Within HSE, a neutral missing cesium atom (VCs) in Cs₂Hg₃I₈ (Cm) (calculated in a cell of 26 atoms) is found to have a calculated widest gap near the Fermi level of 2.624 eV and a calculated gap between filled and empty levels of 0.000 eV.

Within DFT-LDA, a neutral La vacancy (next to 2 As, 1 Ge and 3 Te) in La6Ge2AsTe3 (P-1) (36-atom cell, from the pure elements) (remark: doubtful: it includes the strain energy of another functional's geometry) is found to have a formation energy of 4.4 eV.